When RbZnBi intermetallic (#129) is calculated with PET-MAD-S 1.6 (machine-learned potential), the bulk elastic modulus is 19 GPa.
When cesium scandium iodide (Cs₂ScI₅) (#123) is calculated with PBEsol, the bulk elastic modulus is 10 GPa.